Calculated properties

Task: estimate the r²SCAN+U result for LiNiF$_4$ (I4$_1$md).
Answer: ρ$_{calc}$ 3.85 g/cm³

Task: estimate the r²SCAN result for RbCu$_4$SeS$_3$ (P$\bar{6}$m2).
Answer: ρ$_{calc}$ 4.91 g/cm³, formation energy with respect to competing phases 89 meV/atom, cohesive energy per atom 3.50 eV per atom and total density of states (TDOS) at E$_F$ 0.27 per eV per atom

Task: estimate the r²SCAN result for UPtGe (R3m).
Answer: ρ$_{calc}$ 12.42 g/cm³, formation energy with respect to competing phases 185 meV/atom, cohesive energy per atom 5.69 eV per atom and total density of states (TDOS) at E$_F$ 0.77 per eV per atom

Q: What does r²SCAN+rVV10 give for Rb$_2$AgFeBr$_6$ (I4/m)?
A: The ρ$_{calc}$ is 4.55 g/cm³, the formation energy with respect to competing phases is 7 meV/atom and the cohesive energy per atom is 3.06 eV per atom.

Q: What does r²SCAN give for MgMn$_2$MoO$_6$ (R3)?
A: The ρ$_{calc}$ is 5.00 g/cm³ and the cohesive energy per atom is 5.34 eV per atom.

Q: What does r²SCAN+rVV10 give for TcSBr (I$\bar{4}$m2)?
A: The ρ$_{calc}$ is 5.65 g/cm³, the formation energy with respect to competing phases is 135 meV/atom and the cohesive energy per atom is 4.28 eV per atom.

Task: estimate the r²SCAN+U result for KCrF6 (R-3).
Answer: ρ$_{calc}$ 3.09 g/cm³ and formation energy with respect to competing phases -53 meV/atom

Task: estimate the r²SCAN+U result for TaMo$_2$O$_6$ (P4$_2$nm).
Answer: ρ$_{calc}$ 7.30 g/cm³ and formation energy with respect to competing phases 8 meV/atom